Compound, Symmetry, Case, Theory, Remark, ΔE_sub [eV]
Pb5Se2Sn2Te5, Cm, "point defect Na(Pb) (site 5 of 5), substituted fraction x = 1/15", r2SCAN+SOC, doubtful: it includes the strain energy of another functional's geometry, -0.87
brownmillerite-type Al2Ca2O5, -, "point defect Co(Ca), substituted fraction x = 1/8", r2SCAN meta-GGA, -, 5.26
In6P5As, Pmm2, "Zn substituting for In (site 4 of 4), 1 in 12", DFT (PBEsol), -, 0.55
C40 MoSi2, -, "point defect Cu(Mo), substituted fraction x = 1/9", PET-OMAD-S (machine-learned potential), -, 3.30
C5NbSi4, P3m1, "point defect Ta(Nb), substituted fraction x = 1/7", MACE-MPA-0 (machine-learned potential), -, 0.12
GaOY3, Cmcm, "point defect Si(Ga), substituted fraction x = 1/6", r2SCAN meta-GGA, -, -0.18
O1-NiO2, P-3m1, "Au substituting for Ni, 1 in 9", r2SCAN+rVV10, -, 4.20
BaPdZn2, R3m, "Ga substituting for Zn (site 2 of 2), 1 in 16", MACE-MPA-0 (machine-learned potential), -, -0.27
Sb2Se2Te, R3m, "point defect I(Se) (6-fold site), substituted fraction x = 1/14", PET-OMat-S (machine-learned potential), doubtful: it includes the strain energy of another functional's geometry, 0.38
Ge3Si5Ta2Ti2, C2, "point defect In(Si) (next to 4 Ge, 5 Si, 3 Ta and 2 Ti), substituted fraction x = 1/10", r2SCAN+rVV10, doubtful: it includes the strain energy of another functional's geometry, 1.11
Mo7Nb, P4/mmm, "point defect Ti(Mo) (site 1 of 4), substituted fraction x = 1/28", PET-OMat-S (machine-learned potential), -, -0.60
Hf2N4VZr, R3m, "point defect Sc(Hf) (site 2 of 2), substituted fraction x = 1/8", DFT (PBEsol), "doubtful: the cells may differ in a second way, such as a distortion that only some of them made, so their differences needn't come from the stated change", -0.99
NbWMo2Te8, Pm, "As substituting for Te (site 7 of 8), 1 in 32", r2SCAN+D3(BJ)-ATM, doubtful: it includes the strain energy of another functional's geometry, 0.38
Ca2GaRh4Sn3, C222, "point defect Pb(Sn) (4-fold site), substituted fraction x = 1/9", HSE06 hybrid DFT, -, 0.90
tetragonal O3SrTi, I4/mcm, "point defect K(Sr), substituted fraction x = 1/8", r2SCAN meta-GGA, -, 4.76
K2Te3, Pnma, "Sr substituting for K, 1 in 16", DFT (PBEsol), -, -1.14